Computed values

1. TaNbN2 in Imm2: MACE-MPA-0 (machine-learned potential) isotropic shear modulus μ (Hill approximation) 172.7 GPa, Hill Young's modulus EH 453.8 GPa
2. CdGeN2 in P3m1: PET-OMAD-S (machine-learned potential) isotropic shear modulus μ (Hill approximation) 50.11 GPa, Hill Young's modulus EH 132.8 GPa, elastic modulus C11 172.8 GPa, elastic modulus C12 83.16 GPa, elastic modulus C13 88.60 GPa, elastic modulus C33 315.6 GPa
3. monoclinic Mo6CoNiB6 in C2/m: MACE-MPA-0 (machine-learned potential) isotropic shear modulus μ (Hill approximation) 176.6 GPa, Hill Young's modulus EH 455.7 GPa, highest phonon frequency at q = 0 for the cell used in the calculation 629.4 cm^-1, excess enthalpy over a mechanical mixture of Cmcm Mo3CoB3 and Cmcm Mo3NiB3 -1.136 meV per atom, isotropic Poisson ratio (VRH) 0.290, polycrystalline longitudinal sound velocity 8.267 km s⁻¹
4. orthorhombic TiMo3N2 in Imm2: PET-OMAD-S (machine-learned potential) isotropic shear modulus μ (Hill approximation) 120.7 GPa, Hill Young's modulus EH 314.5 GPa
5. Ni2Ag3 in C2/m: PET-OMat-S (machine-learned potential) isotropic shear modulus μ (Hill approximation) 36.63 GPa, Hill Young's modulus EH 99.50 GPa
6. orthorhombic KRb3NiHgO4 in Amm2: DFT (PBE) isotropic shear modulus μ (Hill approximation) 12.13 GPa, Hill Young's modulus EH 31.20 GPa, highest phonon frequency at q = 0 for the cell used in the calculation 807.3 cm^-1, highest spin magnetic moment among all atomic sites 1.178 μB, excess enthalpy over a mechanical mixture of Amm2 KRb3Ni2O4 and Amm2 KRb3Hg2O4 -2.863 meV per atom
7. cubic Th3Sc in Pm-3m: PET-MAD-S 1.6 (machine-learned potential) isotropic shear modulus μ (Hill approximation) 21.33 GPa, Hill Young's modulus EH 57.32 GPa, highest phonon frequency at q = 0 for the cell used in the calculation 175.5 cm^-1, mixing energy relative to Th and Sc in the Fm-3m structure -43.99 meV per atom, isotropic Poisson ratio (VRH) 0.343, polycrystalline longitudinal sound velocity 2.885 km s⁻¹
8. Mn3Cu3Sn2 in Amm2: MACE-MPA-0 (machine-learned potential) isotropic shear modulus μ (Hill approximation) 38.47 GPa, Hill Young's modulus EH 98.48 GPa, isotropic Poisson ratio (VRH) 0.280, polycrystalline longitudinal sound velocity 3.905 km s⁻¹, aggregate shear-wave velocity VS 2.158 km s⁻¹, ΘD (elastic) 290.9 K
9. tetragonal Cd2SeS in P4/mmm: r2SCAN+D4 isotropic shear modulus μ (Hill approximation) 37.30 GPa, Hill Young's modulus EH 96.62 GPa, isotropic Poisson ratio (VRH) 0.295, polycrystalline longitudinal sound velocity 4.448 km s⁻¹, aggregate shear-wave velocity VS 2.398 km s⁻¹, ΘD (elastic) 286.6 K
10. monoclinic SnGe2O6 in C2: DFT (PBE) isotropic shear modulus μ (Hill approximation) 16.90 GPa, Hill Young's modulus EH 42.56 GPa, highest phonon frequency at q = 0 for the cell used in the calculation 849.8 cm^-1, excess enthalpy over a mechanical mixture of P3121 SnO2 and P3121 GeO2 -7.956 meV per atom, isotropic Poisson ratio (VRH) 0.259, polycrystalline longitudinal sound velocity 3.502 km s⁻¹
11. monoclinic Si3GeO8 in C2: DFT (PBEsol) isotropic shear modulus μ (Hill approximation) 33.19 GPa, Hill Young's modulus EH 57.04 GPa, excess enthalpy over a mechanical mixture of P41212 SiO2 and P41212 GeO2 6.623 meV per atom
12. orthorhombic HfZrN2 in Pmma: MACE-MPA-0 (machine-learned potential) isotropic shear modulus μ (Hill approximation) 148.4 GPa, Hill Young's modulus EH 371.7 GPa, isotropic Poisson ratio (VRH) 0.253
13. monoclinic BaCaLiMgZn2 in Pm: SevenNet-0 (machine-learned potential) isotropic shear modulus μ (Hill approximation) 6.90 GPa, Hill Young's modulus EH 18.86 GPa, highest phonon frequency at q = 0 for the cell used in the calculation 264.7 cm^-1, excess enthalpy over a mechanical mixture of Amm2 BaCaMg2Zn2 and Amm2 BaCaLi2Zn2 -5.536 meV per atom
14. CuAu-ordered InGaP2 in P-4m2: DFT (PBE) isotropic shear modulus μ (Hill approximation) 38.88 GPa, Hill Young's modulus EH 97.75 GPa, highest phonon frequency at q = 0 for the cell used in the calculation 331.1 cm^-1, excess enthalpy over a mechanical mixture of F-43m InP and F-43m GaP 24.93 meV per atom, isotropic Poisson ratio (VRH) 0.257, polycrystalline longitudinal sound velocity 5.234 km s⁻¹
15. trigonal SnSiC2 in P3m1: PET-OMAD-S (machine-learned potential) isotropic shear modulus μ (Hill approximation) 108.3 GPa, Hill Young's modulus EH 266.1 GPa, elastic modulus C11 314.8 GPa, elastic modulus C12 93.62 GPa, elastic modulus C13 65.67 GPa, elastic modulus C33 390.5 GPa
16. orthorhombic Pb2ZrTiO6 in Amm2: MACE-MPA-0 (machine-learned potential) isotropic shear modulus μ (Hill approximation) 25.23 GPa, Hill Young's modulus EH 67.01 GPa, isotropic Poisson ratio (VRH) 0.328, polycrystalline longitudinal sound velocity 3.689 km s⁻¹, aggregate shear-wave velocity VS 1.866 km s⁻¹, ΘD (elastic) 253.2 K [experimental value: PbZr0.5Ti0.5O3 (alloy): shear modulus 30 GPa (ceramic, sample possibly porous)]
17. Ti2SiGe in P-6m2: PET-OMat-S (machine-learned potential) isotropic shear modulus μ (Hill approximation) 36.92 GPa, Hill Young's modulus EH 98.53 GPa, elastic modulus C11 107.3 GPa, elastic modulus C12 77.55 GPa, elastic modulus C13 106.2 GPa, elastic modulus C33 182.7 GPa
18. La2HfTiO7 in Imma: MACE-MPA-0 (machine-learned potential) isotropic shear modulus μ (Hill approximation) 85.38 GPa, Hill Young's modulus EH 220.9 GPa, highest phonon frequency at q = 0 for the cell used in the calculation 709.5 cm^-1, excess enthalpy over a mechanical mixture of Fd-3m La2Ti2O7 and Fd-3m La2Hf2O7 0.981 meV per atom, isotropic Poisson ratio (VRH) 0.294, polycrystalline longitudinal sound velocity 6.565 km s⁻¹
19. tetragonal HfZrSiGeO8 in I-4: DFT (PBEsol) isotropic shear modulus μ (Hill approximation) 97.32 GPa, Hill Young's modulus EH 256.7 GPa, elastic modulus C11 421.1 GPa, elastic modulus C12 193.4 GPa, elastic modulus C13 146.9 GPa, elastic modulus C33 336.5 GPa
20. monoclinic HfZrCl8 in P2: PET-MAD-S 1.6+D3(BJ) (machine-learned potential) isotropic shear modulus μ (Hill approximation) 7.92 GPa, Hill Young's modulus EH 19.58 GPa, highest phonon frequency at q = 0 for the cell used in the calculation 395.6 cm^-1, excess enthalpy over a mechanical mixture of P2/c HfCl4 and P2/c ZrCl4 -0.408 meV per atom, isotropic Poisson ratio (VRH) 0.236
21. cubic In4Sb3P in P-43m: DFT (PBEsol) (remark: doubtful) isotropic shear modulus μ (Hill approximation) 15.49 GPa, Hill Young's modulus EH 41.92 GPa, highest phonon frequency at q = 0 for the cell used in the calculation 269.4 cm^-1, isotropic Poisson ratio (VRH) 0.353, calculated Vickers hardness (empirical relation) 2.340 GPa, polycrystalline longitudinal sound velocity 3.511 km s⁻¹
22. monoclinic Ge6SiC3 in Cm: PET-OMat-S (machine-learned potential) isotropic shear modulus μ (Hill approximation) 75.59 GPa, Hill Young's modulus EH 185.3 GPa, highest phonon frequency at q = 0 for the cell used in the calculation 703.0 cm^-1, excess enthalpy over a mechanical mixture of Cm Ge3Si2 and Cm Ge3C2 -20.98 meV per atom
23. rhombohedral NaLiTa2O6 in R3: MACE-MPA-0+D3(BJ) (machine-learned potential) isotropic shear modulus μ (Hill approximation) 79.07 GPa, Hill Young's modulus EH 195.7 GPa, elastic modulus C11 229.9 GPa, elastic modulus C12 56.77 GPa, elastic modulus C13 79.96 GPa, elastic modulus C33 227.2 GPa
24. orthorhombic Ga2AlAs2Sb in Pmn2_1: PET-OMAD-S (machine-learned potential) isotropic shear modulus μ (Hill approximation) 35.11 GPa, Hill Young's modulus EH 87.95 GPa, isotropic Poisson ratio (VRH) 0.252, calculated Vickers hardness (empirical relation) 5.302 GPa, polycrystalline longitudinal sound velocity 4.638 km s⁻¹, aggregate shear-wave velocity VS 2.669 km s⁻¹
25. cubic ZnCd3S4 in P-43m: PBEsol+D3(BJ) isotropic shear modulus μ (Hill approximation) 17.10 GPa, Hill Young's modulus EH 47.35 GPa, excess enthalpy over a mechanical mixture of F-43m ZnS and F-43m CdS 8.848 meV per atom, isotropic Poisson ratio (VRH) 0.385, polycrystalline longitudinal sound velocity 4.348 km s⁻¹, aggregate shear-wave velocity VS 1.883 km s⁻¹
26. BaSrZrTiO6 in F-43m: PBEsol+U isotropic shear modulus μ (Hill approximation) 101.8 GPa, Hill Young's modulus EH 255.2 GPa, highest phonon frequency at q = 0 for the cell used in the calculation 810.1 cm^-1, isotropic Poisson ratio (VRH) 0.254, polycrystalline longitudinal sound velocity 7.308 km s⁻¹, aggregate shear-wave velocity VS 4.199 km s⁻¹
27. Th4O4SeS3 in I4mm: SevenNet-0 (machine-learned potential) isotropic shear modulus μ (Hill approximation) 50.75 GPa, Hill Young's modulus EH 133.5 GPa, highest phonon frequency at q = 0 for the cell used in the calculation 499.5 cm^-1, excess enthalpy over a mechanical mixture of P4/nmm ThOSe and P4/nmm ThOS 3.098 meV per atom, isotropic Poisson ratio (VRH) 0.315, polycrystalline longitudinal sound velocity 4.623 km s⁻¹
28. triclinic LuScSiGeO7 in P1: MACE-MPA-0 (machine-learned potential) isotropic shear modulus μ (Hill approximation) 59.65 GPa, Hill Young's modulus EH 157.4 GPa, highest phonon frequency at q = 0 for the cell used in the calculation 979.9 cm^-1, excess enthalpy over a mechanical mixture of C2 LuScSi2O7 and C2 LuScGe2O7 4.659 meV per atom, isotropic Poisson ratio (VRH) 0.320, polycrystalline longitudinal sound velocity 6.624 km s⁻¹
29. tetragonal HgZnSnSe4 in I-4: PET-OMAD-S (machine-learned potential) isotropic shear modulus μ (Hill approximation) 16.35 GPa, Hill Young's modulus EH 41.24 GPa, elastic modulus C11 39.89 GPa, elastic modulus C12 17.88 GPa, elastic modulus C13 24.88 GPa, elastic modulus C33 47.92 GPa
30. CdHfCl6 in R3: MACE-MPA-0+D3(BJ) (machine-learned potential) isotropic shear modulus μ (Hill approximation) 7.46 GPa, Hill Young's modulus EH 18.85 GPa, elastic modulus C11 32.62 GPa, elastic modulus C12 14.36 GPa, elastic modulus C13 4.10 GPa, elastic modulus C33 18.49 GPa
31. monoclinic GeSn4SiN8 in Pm: MACE-MPA-0 (machine-learned potential) isotropic shear modulus μ (Hill approximation) 38.58 GPa, Hill Young's modulus EH 106.0 GPa, highest phonon frequency at q = 0 for the cell used in the calculation 811.3 cm^-1, excess enthalpy over a mechanical mixture of Pm GeSi5N8 and Pm GeSn5N8 16.90 meV per atom, isotropic Poisson ratio (VRH) 0.373, calculated Vickers hardness (empirical relation) 5.826 GPa
32. trigonal Cd3SSeTe in P3m1: DFT (PBE) (remark: doubtful) isotropic shear modulus μ (Hill approximation) 11.19 GPa, Hill Young's modulus EH 30.87 GPa, elastic modulus C11 57.16 GPa, elastic modulus C12 39.99 GPa, elastic modulus C13 30.66 GPa, elastic modulus C33 68.48 GPa